r²SCAN+rVV10 predicts that the reaction Ta-N + NH3 → Ta-NH2 + H-N of one molecule with one Ta-N bond in Ta3N5 glass (at one 2.04 Å bond picked as typical, with the attacked Ta bonded to 6 N, and the leaving N to 4 Ta at angles of 99°, 112° and 127° to the bond) (remark: barely checked against measurements; a learned potential made the glass; other bonds change too; probably about 0.2 eV too low, to judge by coupled cluster on molecules; the search is unsure in glasses with a metal; the attacked bond doesn't fully break) has an E(TS) − E(free molecule) − E(empty glass) of 2.79 eV.
PBE0-D3(BJ) on r²SCAN+rVV10 geometries gives the reaction Ge-S + HBr → Ge-Br + H-S of one molecule with one Ge-S bond in GeS2 glass (at one 2.35 Å bond picked for a low transition state, with the attacked Ge bonded to 2 S, and the leaving S to 2 Ge at an angle of 83° to the bond) (remark: barely checked against measurements; a learned potential made the glass; probably about 0.2 eV too low, to judge by coupled cluster on molecules) an E(TS) − E(free molecule) − E(empty glass) of -0.24 eV.
rev-vdW-DF2 on r²SCAN+rVV10 geometries gives the reaction Si-O + HCl → Si-Cl + H-O of one molecule with one Si-O bond in SiO2 (amorphous, ordinary density, from bond switching) (at one 1.62 Å bond picked as typical, with the attacked Si bonded to 4 O, and the leaving O to 2 Si at an angle of 127° to the bond) (remark: barely checked against measurements; the glass is a bond-switching model; probably about 0.2 eV too low, to judge by coupled cluster on molecules; the highest of 2 saddles) an E(TS) − E(free molecule) − E(empty glass) of 1.94 eV and an energy barrier relative to the most stable pre-reaction complex at the bond of 2.20 eV.
r²SCAN on r²SCAN+rVV10 geometries predicts that the reaction As-Se + HF → As-F + H-Se of one molecule with one As-Se bond in amorphous As2Se3 (at one 2.41 Å bond picked as typical, with the attacked As bonded to 3 Se, and the leaving Se to 2 As at an angle of 94° to the bond) (remark: barely checked against measurements; a learned potential made the glass; probably about 0.2 eV too low, to judge by coupled cluster on molecules; the highest of 2 saddles) has an E(TS) − E(free molecule) − E(empty glass) of 1.10 eV and an energy barrier relative to the most stable pre-reaction complex at the bond of 1.40 eV.